When an O atom (bonded to 1 In and 2 Ga; 2.47 Å from the defect) at interstitial H (charge -1; as a hydroxyl; nearest metals Ga at 2.4 Å, In at 2.5 Å, In at 2.6 Å, Ga at 3.1 Å and In at 3.2 Å) in amorphous In-Ga oxide (In:Ga = 1:1) is calculated with HSE06 on r²SCAN geometries (remark: such values missed their lab check; a learned potential made the glass; metals trap two of the electrons, and in HSE06 such forms are almost never as stable as charge +1; includes a lasting rearrangement of the glass), the quadrupole coupling C_Q of ¹⁷O is 4.64 MHz.
We ran LAK on r²SCAN geometries on an O atom (bonded to 3 Ga at 1.86 to 1.92 Å) in amorphous In-Ga oxide (In:Ga = 1:2) (defect-free, quenched sample 8) (remark: such values missed their lab check; a learned potential made the glass) and found that its quadrupole coupling C_Q of ¹⁷O is 5.63 MHz.
We ran HSE06 on r²SCAN geometries on an O atom (bonded to 4 Zn; 2.62 Å from the defect) at interstitial H (charge -1; as H on metal; nearest metals Zn at 1.6 Å, Zn at 1.6 Å, Zn at 2.6 Å, Zn at 2.7 Å and Zn at 2.9 Å) in amorphous ternary oxide containing indium and zinc in a mole ratio of 1 to 5 (remark: such values missed their lab check; a learned potential made the glass; the structure isn't a minimum in HSE06; usually not the lowest form at this charge; includes a lasting rearrangement of the glass) and found that its quadrupole coupling C_Q of ¹⁷O is 2.66 MHz.
When an O atom (bonded to 3 Ga at 1.84 to 2.02 Å) in amorphous ternary oxide containing indium and gallium in a mole ratio of 1 to 5 (defect-free, quenched sample 3) is calculated with LAK on r²SCAN geometries (remark: such values missed their lab check; a learned potential made the glass), the quadrupole coupling C_Q of ¹⁷O is 3.69 MHz.
We ran LAK on r²SCAN geometries on an O atom (bonded to 2 In and 1 Zn; 2.80 Å from the defect) at an O vacancy holding one H (charge -1; as H on metal; the missing O was bonded to 1 In, 2 Ga and 1 Zn; nearest metals Ga at 1.5 Å, Zn at 1.7 Å, In at 2.4 Å, Ga at 2.5 Å and Ga at 2.9 Å) in amorphous form of InGaZnO4 (remark: such values missed their lab check; a learned potential made the glass; it may ionize in a larger cell; metals trap two of the electrons, and in HSE06 such forms are almost never as stable as charge +1) and found that its quadrupole coupling C_Q of ¹⁷O is 4.44 MHz.
When an O atom (neighbours Zn at 1.94 Å (which has 4 O), In at 2.05 Å (4 O), In at 2.10 Å (5 O); 3.28 Å from the defect) at an O vacancy holding one H (charge +1; as H on metal; the missing O was bonded to 1 In and 2 Zn; nearest metals Zn at 1.9 Å, In at 1.9 Å, Zn at 2.4 Å, In at 3.4 Å and In at 3.5 Å) in amorphous ternary oxide containing indium and zinc in a mole ratio of 2 to 1 is calculated with HSE06 on r²SCAN geometries (remark: such values missed their lab check; a learned potential made the glass; the sign means little, as η is near 1), the quadrupole coupling C_Q of ¹⁷O is -3.39 MHz and the field-gradient asymmetry η is 0.98.
When an O atom (neighbours Ga at 1.90 Å (which has 5 O), In at 2.17 Å (6 O), In at 2.23 Å (4 O), In at 2.41 Å (5 O); 2.73 Å from the defect) at interstitial H (charge -1; as H on metal; nearest metals Zn at 1.7 Å, In at 1.8 Å, Zn at 2.8 Å, Ga at 3.1 Å and In at 3.2 Å) in amorphous In-Ga-Zn oxide (In:Ga:Zn = 3:1:1) is calculated with HSE06 on r²SCAN geometries (remark: such values missed their lab check; a learned potential made the glass; usually not the lowest form at this charge), the quadrupole coupling C_Q of ¹⁷O is 3.15 MHz and the field-gradient asymmetry η is 0.77.
When an O atom (bonded to 1 In and 3 Zn; 3.00 Å from the defect) at an O vacancy (charge 0; the missing O was bonded to 4 Zn; nearest metals Zn at 1.5 Å, Zn at 1.6 Å, Zn at 1.7 Å, Zn at 2.9 Å and Zn at 3.2 Å) in amorphous 5:1:6 indium-gallium-zinc oxide is calculated with LAK on r²SCAN geometries (remark: such values missed their lab check; a learned potential made the glass), the quadrupole coupling C_Q of ¹⁷O is -1.62 MHz.
When an O atom (bonded to 1 In and 3 Zn; 2.98 Å from the defect) at interstitial H (charge -1; as H on metal; nearest metals Zn at 1.6 Å, Zn at 1.8 Å, Zn at 2.5 Å, In at 2.9 Å and Zn at 3.3 Å) in amorphous In-Zn oxide (In:Zn = 1:2) is calculated with DFT-r2SCAN (remark: such values missed their lab check; a learned potential made the glass; usually not the lowest form at this charge; the sign means little, as η is near 1), the quadrupole coupling C_Q of ¹⁷O is -0.65 MHz and the field-gradient asymmetry η is 0.95.
We ran r²SCAN with semicore states on an O atom (bonded to 1 Ga and 3 Zn at 1.91 to 2.04 Å) in amorphous ternary oxide containing gallium and zinc in a mole ratio of 1 to 1 (defect-free, quenched sample 3) (remark: such values missed their lab check; a learned potential made the glass) and found that its quadrupole coupling C_Q of ¹⁷O is -1.97 MHz.
When an O atom (bonded to 1 In and 3 Zn; 3.22 Å from the defect) at an O vacancy holding one H (charge -1; as H on metal; the missing O was bonded to 1 In and 3 Zn; nearest metals In at 1.7 Å, Zn at 1.9 Å, Zn at 2.0 Å, Zn at 2.2 Å and Zn at 3.1 Å) in amorphous In-Zn oxide (In:Zn = 1:3) is calculated with HSE06 on r²SCAN geometries (remark: such values missed their lab check; a learned potential made the glass; it may ionize in a larger cell; metals trap two of the electrons, and in HSE06 such forms are almost never as stable as charge +1), the quadrupole coupling C_Q of ¹⁷O is 3.17 MHz.
When an O atom (bonded to 2 In and 2 Zn; 2.93 Å from the defect) at an O vacancy (charge +2; the missing O was bonded to 3 In and 1 Zn; nearest metals Zn at 2.4 Å, In at 2.4 Å, In at 2.5 Å, In at 2.7 Å and In at 2.9 Å) in amorphous 1:3:6 indium-gallium-zinc oxide is calculated with LAK on r²SCAN geometries (remark: such values missed their lab check; a learned potential made the glass; includes a lasting rearrangement of the glass; the sign means little, as η is near 1), the quadrupole coupling C_Q of ¹⁷O is -4.07 MHz.
We ran LAK on r²SCAN geometries on an O atom (bonded to 2 In and 1 Ga; 1.91 Å from the defect) at interstitial H (charge -1; as a hydroxyl; nearest metals In at 2.4 Å, In at 2.7 Å, In at 2.8 Å, Ga at 2.9 Å and In at 3.4 Å) in amorphous 10:1:1 indium-gallium-zinc oxide (remark: such values missed their lab check; a learned potential made the glass; the structure isn't a minimum in HSE06; it may ionize in a larger cell; metals trap two of the electrons, and in HSE06 such forms are almost never as stable as charge +1; includes a lasting rearrangement of the glass) and found that its quadrupole coupling C_Q of ¹⁷O is 4.97 MHz.
We ran DFT-r2SCAN on an O atom (bonded to 2 In and 2 Ga; 3.05 Å from the defect) at interstitial H (charge -1; as H on metal; nearest metals Ga at 1.7 Å, In at 1.9 Å, In at 2.9 Å, In at 3.2 Å and Ga at 3.6 Å) in amorphous ternary oxide containing indium and gallium in a mole ratio of 2 to 1 (remark: such values missed their lab check; a learned potential made the glass; usually not the lowest form at this charge) and found that its quadrupole coupling C_Q of ¹⁷O is -1.87 MHz and its field-gradient asymmetry η is 0.74.
We ran HSE06 on r²SCAN geometries on an O atom (bonded to 2 Ga and 1 Zn; 2.88 Å from the defect) at an O vacancy holding two H (charge 0; as two H on metals; the missing O was bonded to 3 Ga; nearest metals Ga at 1.8 Å, Ga at 2.1 Å, Ga at 2.2 Å, Ga at 3.1 Å and Zn at 3.4 Å) in amorphous ternary oxide containing gallium and zinc in a mole ratio of 5 to 1 (remark: such values missed their lab check; a learned potential made the glass) and found that its quadrupole coupling C_Q of ¹⁷O is 5.52 MHz.
When an O atom (bonded to 3 In and 1 Ga; 2.79 Å from the defect) at an O vacancy holding one H (charge +1; as H on metal; the missing O was bonded to 3 In and 1 Ga; nearest metals In at 2.0 Å, In at 2.4 Å, Ga at 2.5 Å, In at 2.6 Å and In at 2.8 Å) in amorphous ternary oxide containing indium and gallium in a mole ratio of 3 to 1 is calculated with DFT-r2SCAN (remark: such values missed their lab check; a learned potential made the glass; includes a lasting rearrangement of the glass; the sign means little, as η is near 1), the quadrupole coupling C_Q of ¹⁷O is 2.96 MHz and the field-gradient asymmetry η is 0.96.